Mg-Y-Bi compound Mg₃Y₄Bi (R-3m, No. 166), (11-20) facet, 8.0 Å thick | HSE12s | calculated band gap: 0.00 eV
lanthanum cobalt carbide (LaCoC) (P2₁/c, No. 14), (010) facet, 6.2 Å thick | GGA-PBEsol (remark: doubtful: the gap is so narrow that the bands may be crossed or inverted) | calculated band gap: 0.14 eV
ZrTiGe₄O₁₂ (C2, No. 5) | LC-ωPBE | calculated widest gap near the Fermi level: 10.98 eV | calculated gap between filled and empty levels: 10.98 eV
Sr-Pd-Zn compound Sr₂Pd₂Zn₃ (C2/m, No. 12), (010) facet, 10.3 Å thick | r²SCAN | work function: 3.08 eV
zinc ruthenium silicide (ZnRu₇Si₈) (Fd-3m, No. 227), distant pair | TM | density of states within about 0.4 eV of the Fermi level: 0.242 states/eV per atom
niobium manganese arsenide (NbMnAs) (P-62m, No. 189), (10-10) facet, 16.7 Å thick | r²SCAN (remark: not the ground state; doubtful) | surface energy: 1.38 J/m2
Zr₂TiSe₃Te₃ (Cm, No. 8), Se-site Br (Br(Se)) (next to 3 Zr), site fraction 1/9 | r²SCAN+D3(BJ) | density of states within about 0.4 eV of the Fermi level: 0.376 states/eV per atom
K₂Pb₂Ge₂O₇ (P-3, No. 147), neutral vacancy on the O sublattice (V(O)) (2-fold site), pure-element reservoirs, 26-atom supercell | WC (remark: doubtful: it includes the strain energy of another functional's geometry) | defect formation energy: 3.25 eV
Zr-Ir compound Zr₃Ir₄ (R-3, No. 148), Ir-site Pd (Pd(Ir)) (14-fold site), site fraction 1/16 | r²SCAN | lattice constant a: 12.30 Å | lattice constant c: 5.577 Å | mean distance from the doped site to its 14 nearest neighbours: 2.997 Å | change in volume per atom: 0.145 %
Pd3PtZnCd (I4/mmm) | WC | calculated band gap: 0.00 eV
hafnium zirconium titanium nitride (Hf₃ZrTi₂N₆) (P1, No. 1), neutral vacancy on the Ti sublattice (V(Ti)) (site 1 of 2), 36-atom supercell | r²SCAN | density of states within about 0.4 eV of the Fermi level: 0.286 states/eV per atom
BaAl2S4 (P4/nbm) | GGA-PBEsol | volume: 24.7 Å³/atom
Au-Al compound AuAl₈ (I4/mmm, No. 139), (110) facet, 12.0 Å thick | r²SCAN (remark: doubtful) | density of states within about 0.2 eV of the Fermi level: 0.361 states/eV per atom
Cr-Ir compound CrIr (P-6m2, No. 187), (11-20) facet, 9.3 Å thick | r²SCAN (remark: doubtful: the cells may be in different spin or electronic states, so their differences needn't come from the stated change) | mean distance to the nearest neighbour: 2.446 Å | distance between the film's outermost nuclei: 7.885 Å | shortest distance between two atoms: 2.311 Å
Nb-V-W compound Nb₄VW₃ (Cmmm, No. 65) | r²SCAN+SOC | volume: 16.5 Å³/atom
Sc-Zr-In compound Sc₅ZrIn₄ (P4/mmm, No. 123) | r²SCAN | density of states within about 0.2 eV of the Fermi level: 0.765 states/eV per atom